DFT results

We ran r2SCAN+rVV10 on the (001) surface of Cd4TeSe3 (space group Pmm2) and found that its surface energy γ is 0.5 J/m².
We ran r2SCAN meta-GGA on the LiMgN4TaZr(100) surface (space group C2, #5) and found that its surface energy γ is 2.0 J/m².
When the Ag6LuS12Sb4Sc(01-12) surface (space group R3, #146) is calculated with r2SCAN+rVV10 (remark: perhaps lowered by a distortion), the surface energy γ is 0.4 J/m².
When the AsBr2La8LuS8SbSc7Se12(01-1) surface (space group P1, #1) is calculated with r2SCAN meta-GGA, the surface energy γ is 0.7 J/m².
When the Ba12O19V4(101) surface (space group C2/m, #12) is calculated with r2SCAN meta-GGA, the surface energy γ is 0.6 J/m².
We ran r2SCAN+rVV10 on the Cs8FH7S4Se3(120) surface (space group Pm, #6) and found that its surface energy γ is 0.3 J/m².
When the (021) surface of Mg2CdF6 (space group Pbcn) is calculated with r2SCAN+rVV10, the surface energy γ is 0.9 J/m².
We ran r2SCAN meta-GGA on the Cr3Si-type Mo3Os(100) surface and found that its surface energy γ is 3.1 J/m².
We ran r2SCAN+rVV10 on the AgAsNa2(001) surface (space group Cmme, #67) and found that its surface energy γ is 0.3 J/m².
When the (013) surface of Rb2CuVTe4 (space group Fddd) is calculated with r2SCAN+rVV10, the surface energy γ is 0.3 J/m².
When the Be7PtTe32Zn24(10-1) surface (space group C2, #5) is calculated with r2SCAN meta-GGA, the surface energy γ is 0.5 J/m².
When the Sb9Te(0001) surface (space group R-3m, #166) is calculated with r2SCAN+rVV10, the surface energy γ is 0.2 J/m².
We ran r2SCAN meta-GGA on the Pt8Sc4Zr3(111) surface (space group Pm-3m, #221) and found that its surface energy γ is 1.4 J/m².
When the Ag2Sc3Zn2(112) surface (space group Immm, #71) is calculated with r2SCAN meta-GGA, the surface energy γ is 1.2 J/m².
When the C2LaTa(203) surface (space group Pnma, #62) is calculated with r2SCAN meta-GGA (remark: perhaps lowered by a distortion), the surface energy γ is 1.4 J/m².
When the AlGaSe3(010) surface (space group Cmc21, #36) is calculated with r2SCAN+rVV10, the surface energy γ is 0.1 J/m².
We ran DFT (PBEsol) on the (311) surface of C15 HfW2 (space group Fd-3m) and found that its surface energy γ is 3.3 J/m².
We ran r2SCAN meta-GGA on the B2 LaZn(321) surface and found that its surface energy γ is 0.9 J/m².
We ran r2SCAN meta-GGA on the GeRu(211) surface (space group Pm-3m, #221) and found that its surface energy γ is 1.5 J/m².
When the O2RbSc(011) surface (space group Pna21, #33) is calculated with r2SCAN meta-GGA, the surface energy γ is 0.9 J/m².
We ran r2SCAN+rVV10 on the CuHgITe(010) surface (space group Pmma, #51) and found that its surface energy γ is 0.3 J/m².
When the BaLiO6SnTa(11-23) surface (space group R3, #146) is calculated with r2SCAN meta-GGA (remark: may be polar), the surface energy γ is 1.2 J/m².
When the Al13MgNaTe20(10-1) surface (space group P1, #1) is calculated with r2SCAN+rVV10, the surface energy γ is 0.3 J/m².
When the Al2MgO4 spinel(110) surface is calculated with r2SCAN meta-GGA, the surface energy γ is 2.1 J/m². Measurements on Al2MgO4 (spinel, Fd-3m) find a mean surface energy of 1.8 J/m² (surface enthalpy, derived indirectly, oxide melt solution calorimetry).